When tetragonal Ca₂TeF₂ (space group I4/mmm, #139) is calculated with r²SCAN, the mean force-constant self-term for Ca is 94 N/m, the mean force-constant self-term for Te is 63 N/m and the mean force-constant self-term for F is 83 N/m.
We ran r²SCAN+rVV10 on vacancy-ordered double perovskite cesium hexaiodotellurate(IV) and found that its mean force-constant self-term for Cs is 14 N/m, its mean force-constant self-term for Te is 137 N/m and its mean force-constant self-term for I is 41 N/m.
When monoclinic Ca₂MnSbO₆ (space group P2₁/m, #11) is calculated with r²SCAN+U, the mean force-constant self-term for Ca is 129 N/m, the mean force-constant self-term for Mn is 266 N/m, the mean force-constant self-term for Sb is 607 N/m and the mean force-constant self-term for O is 195 N/m.
When monoclinic NH₄Co(HCO₂)Cl₂ (space group C2/c, #15) is calculated with r²SCAN+U+rVV10, the mean force-constant self-term for N is 1022 N/m, the mean force-constant self-term for H is 249 N/m, the mean force-constant self-term for Co is 135 N/m, the mean force-constant self-term for C is 920 N/m, the mean force-constant self-term for O is 424 N/m and the mean force-constant self-term for Cl is 69 N/m.
We ran r²SCAN on B3 magnesium monosulfide and found that its mean force-constant self-term for Mg is 113 N/m and its mean force-constant self-term for S is 127 N/m.
When τ-Hf₃Ni₂₀B₆ is calculated with r²SCAN, the mean force-constant self-term for Hf is 200 N/m, the mean force-constant self-term for Ni is 178 N/m and the mean force-constant self-term for B is 153 N/m.
When rhombohedral BiNi₂FeO₆ (space group R3, #146) is calculated with r²SCAN+U, the mean force-constant self-term for Bi is 426 N/m, the mean force-constant self-term for Ni is 204 N/m, the mean force-constant self-term for Fe is 207 N/m and the mean force-constant self-term for O is 186 N/m.
We ran r²SCAN on hexagonal TaFeB (space group P6̄2m, #189) and found that its mean force-constant self-term for Ta is 308 N/m, its mean force-constant self-term for Fe is 241 N/m and its mean force-constant self-term for B is 186 N/m.
We ran r²SCAN+U on orthorhombic CaMoO₃ (space group Pnma, #62) and found that its mean force-constant self-term for Ca is 115 N/m, its mean force-constant self-term for Mo is 433 N/m and its mean force-constant self-term for O is 191 N/m.
We ran r²SCAN+rVV10 on monoclinic dichlorobis(hydrazine)manganese(II) (space group C2/m, #12) and found that its mean force-constant self-term for Mn is 121 N/m, its mean force-constant self-term for N is 753 N/m, its mean force-constant self-term for H is 271 N/m and its mean force-constant self-term for Cl is 44 N/m.
When cubic Mn₃AuN (space group Pm3̄m, #221) is calculated with r²SCAN, the mean force-constant self-term for Mn is 176 N/m, the mean force-constant self-term for Au is 107 N/m and the mean force-constant self-term for N is 237 N/m.
We ran r²SCAN+rVV10 on tetragonal BaLa₂MnSe₅ (space group I4/mcm, #140) and found that its mean force-constant self-term for Ba is 39 N/m, its mean force-constant self-term for La is 101 N/m, its mean force-constant self-term for Mn is 129 N/m and its mean force-constant self-term for Se is 90 N/m.
We ran r²SCAN+rVV10 on CsEuAsS3 (space group P21/c) and found that its mean force-constant self-term for Cs is 32 N/m, its mean force-constant self-term for Eu is 71 N/m, its mean force-constant self-term for As is 185 N/m and its mean force-constant self-term for S is 98 N/m.
We ran r²SCAN on tetragonal thallium metaperiodate (space group I4₁/a, #88) and found that its mean force-constant self-term for Tl is 30 N/m, its mean force-constant self-term for I is 943 N/m and its mean force-constant self-term for O is 215 N/m.
We ran r²SCAN on tetragonal Nb₅Ga₃ (space group I4/mcm, #140) and found that its mean force-constant self-term for Nb is 173 N/m and its mean force-constant self-term for Ga is 168 N/m.
We ran r²SCAN on monoclinic NbSbO₅ (space group C2/c, #15) and found that its mean force-constant self-term for Nb is 471 N/m, its mean force-constant self-term for Sb is 601 N/m and its mean force-constant self-term for O is 253 N/m.